When rhombohedral lanthanum cobalt aluminum germanide (LaCoAl4Ge2) (space group R-3m) is calculated with SevenNet-l3i5 (machine-learned potential), the bulk modulus K is 86 GPa.
When tetragonal lithium hafnium sulfide (Li4HfS4) (space group I-42m) is calculated with PBEsol, the bulk modulus K is 27 GPa.